DFT results

Al atom adsorbed on Ru(0001) at an Al precoverage of 13.8 nm⁻², simulation cell of 1.02 nm² in the surface plane by rev-vdW-DF2 (remark: the surface itself rearranges) → shortest bond from adsorbate Al to surface Al 2.59 Å, shortest bond from adsorbate Al to surface Ru 2.60 Å
AlH₃Cl adsorbed on the Al-terminated Ni₂Al₃(101̄1) surface by rev-vdW-DF2 → shortest bond from adsorbate Al to surface Al 2.72 Å, shortest bond from adsorbate H to surface Al 1.70 Å, Al-Cl bond length within the adsorbate 2.13 Å, longest Al-H bond length within the adsorbate 1.80 Å
Al(dmap)(CH3) adsorbed on Al/Cu-terminated η2-CuAl(001) (axes b < c < a), dmap: 1-dimethylamino-2-propoxide by rev-vdW-DF2 → shortest bond from adsorbate Al to surface Al 2.55 Å, shortest bond from adsorbate O to surface Al 1.90 Å, Al-C bond length within the adsorbate 1.99 Å, longest C-C bond length within the adsorbate 1.53 Å, Al-O bond length within the adsorbate 1.89 Å, C-O bond length within the adsorbate 1.45 Å
adsorbed Al(N(CH₃)₂)F on NiAl(100) with Al termination by rev-vdW-DF2 → shortest bond from adsorbate Al to surface Al 2.66 Å, shortest bond from adsorbate N to surface Al 1.99 Å, Al-N bond length within the adsorbate 1.99 Å, C-N bond length within the adsorbate 1.49 Å, Al-F bond length within the adsorbate 1.69 Å